Calculated properties

r²SCAN gives Sn dopant on the Si lattice site at the Shockley partial with 90° between its line and Burgers vector in Si in #227 (Burgers vector 1/6⟨112⟩, line along ⟨110⟩, glide plane (111), core structure: glide set, with the single-period reconstruction, one defect per 15.4 Å of line) (remark: this method missed its lab check) a segregation energy to the dislocation for charge state 0, sign chosen so that positive means attraction of 0.48 eV. r²SCAN gives interstitial Li at the ⟨a+c⟩ mixed TD in GaN in #186 (b = 1/3⟨11-23⟩, line direction [0001], slip plane (1-100), lowest-energy core found, one defect every 10.4 Å along the line) (remark: this method missed its lab check in Si; may not be converged with the cell's size; the clean core glided as it trapped holes) a binding energy to the dislocation (positive = attractive) at a Fermi level 0.5 eV above the VBM of 1.60 eV and a binding energy to the dislocation (positive = attractive) at a Fermi level 1.99 eV above the VBM of 2.52 eV. r²SCAN gives substitutional B on the C site at the C-core 90° Shockley partial in the basal plane of SiC in #186 (4H polytype, Burgers vector 1/3⟨1-100⟩, line along ⟨11-20⟩, glide plane (0001), core structure: glide set, with the double-period reconstruction, one defect per 12.3 Å of line) (remark: this method missed its lab check in Si) a segregation energy to the dislocation for charge state -1, sign chosen so that positive means attraction of 1.29 eV, a segregation energy to the dislocation for charge state +1, sign chosen so that positive means attraction of 2.60 eV and a segregation energy to the dislocation for charge state 0, sign chosen so that positive means attraction of 1.96 eV. RPBE on PBEsol geometries gives Mn on Mo's site at the ⟨100⟩ edge dislocation in Mo in Im-3m (Burgers vector ⟨100⟩, line along ⟨011⟩, glide plane (011), one defect per 8.9 Å of line) (remark: the same calculation in r2SCAN missed its lab check in other metals) an Eb to the dislocation, positive if attractive of 1.26 eV. RPBE on PBEsol geometries gives the W monovacancy at a 90° (edge) 1/2⟨111⟩ dislocation in W in #229 (1/2⟨111⟩(110) slip system, dislocation line along ⟨112⟩, one defect every 7.7 Å along the dislocation) (remark: the same calculation in r2SCAN missed its lab check) an Eb to the dislocation, positive if attractive of 2.20 eV. dielectric-dependent r2SCAN hybrid on r2SCAN geometries predicts that Ga_As at the As core of the 90° Shockley partial dislocation in GaAs in #216 (Burgers vector 1/6⟨112⟩, line along ⟨110⟩, glide plane (111), core structure: glide set, with the double-period reconstruction, one defect per 16.0 Å of line) (remark: the same calculation in r2SCAN missed its lab check in Si; includes the potential of a charged line, which depends on the cell) has a binding energy to the dislocation (positive = attractive) for a mid-gap Fermi level, charge state -2 at the core and -1 in the bulk of 1.92 eV. r²SCAN predicts that Be on In's site at the In core of the 90° Shockley partial in InP in F-43m (Burgers vector 1/6⟨112⟩, line along ⟨110⟩, glide plane (111), core structure: glide set, with the double-period reconstruction, one defect per 16.7 Å of line) (remark: this method missed its lab check in Si; includes the potential of a charged line, which depends on the cell) has an E_bind to the dislocation, positive when bound, EF at 64% of Eg from the valence band maximum, q_core = +1 and q_bulk = -1 of 0.64 eV and a segregation energy to the dislocation for charge state -1, sign chosen so that positive means attraction of -0.07 eV. GGA-PBEsol predicts that interstitial Cl at the 1/2⟨110⟩ 60° dislocation in Cu in Fm-3m (Burgers vector 1/2⟨110⟩, line along ⟨110⟩, glide plane (111), one defect per 7.6 Å of line) (remark: the same calculation in r2SCAN missed its lab check) has an Eb to the dislocation, positive if attractive of 2.02 eV. GGA-PBEsol predicts that substitutional Co on the Ru site at a prismatic ⟨a⟩ edge dislocation in Ru in #194 (slip vector 1/3⟨11-20⟩, slip plane (1-100), dislocation line parallel to [0001], linear defect density 1 per 8.5 Å) (remark: the same calculation in r2SCAN missed its lab check in other metals) has an Eb to the dislocation, positive if attractive of 0.60 eV. RPBE on PBEsol geometries gives N interstitial at the 60° 1/2⟨110⟩ dislocation in Rh in #225 (1/2⟨110⟩(111) slip system, dislocation line along ⟨110⟩, one defect every 8.0 Å along the dislocation) (remark: the same calculation in r2SCAN missed its lab check in other metals) an Eb to the dislocation, positive if attractive of 1.03 eV. r²SCAN predicts that Ni on Ge's site at the 30° Shockley partial in Ge in Fd-3m (Burgers vector 1/6⟨112⟩, line along ⟨110⟩, glide plane (111), core structure: glide set, with its core atoms paired along the line, one defect per 16.1 Å of line) (remark: this method missed its lab check in Si) has a binding energy to the dislocation (positive = attractive) at a Fermi level 0.09 eV above the VBM of 0.78 eV and a binding energy to the dislocation (positive = attractive) at a Fermi level 0.23 eV above the VBM of 0.79 eV. RPBE on PBEsol geometries predicts that tantalum replacing niobium at the pure screw (1/2)⟨111⟩ dislocation in Nb in #229 (1/2⟨111⟩ dislocation, line along ⟨111⟩, one defect every 8.5 Å along the dislocation) (remark: the same calculation in r2SCAN missed its lab check in other metals; only the best place tried, as it's hardly bound or is repelled) has an Eb to the dislocation, positive if attractive of 0.00 eV. RPBE on PBEsol geometries gives 1/2⟨111⟩ edge dislocation with an C interstitial in Ta in #229 (1/2⟨111⟩(110) slip system, dislocation line along ⟨112⟩, one defect every 8.0 Å along the dislocation) (remark: the same calculation in r2SCAN missed its lab check) an Eb to the dislocation, positive if attractive of 0.45 eV. GGA-PBEsol predicts that Ta_Al at the 1/2⟨110⟩ edge dislocation in Al in #225 (1/2⟨110⟩(111) slip system, dislocation line along ⟨112⟩, one defect every 9.8 Å along the dislocation) (remark: the same calculation in r2SCAN missed its lab check; only the best place tried, as it's hardly bound or is repelled) has an Eb to the dislocation, positive if attractive of -0.04 eV. RPBE on PBEsol geometries gives Ru_Ir at the 1/2⟨110⟩ edge dislocation in Ir in #225 (1/2⟨110⟩(111) slip system, dislocation line along ⟨112⟩, one defect every 9.4 Å along the dislocation) (remark: the same calculation in r2SCAN missed its lab check in other metals) an Eb to the dislocation, positive if attractive of 0.07 eV.